Computed values

1. InGaZnO4 quenched into the amorphous state at 3 K ps⁻¹, O atom (bonded to 3 In and 1 Zn; 3.69 Å from the defect) at interstitial H (charge -1; as a hydroxyl; nearest metals Ga at 2.4 Å, Zn at 2.6 Å, Ga at 2.6 Å, In at 2.7 Å and In at 2.9 Å): HSE06 on r2SCAN geometries (remark: such values missed their lab check; a learned potential made the glass; metals trap two of the electrons, and in HSE06 such forms are almost never as stable as charge +1; includes a lasting rearrangement of the glass) nuclear quadrupole coupling constant C_Q of ¹⁷O 2.11 MHz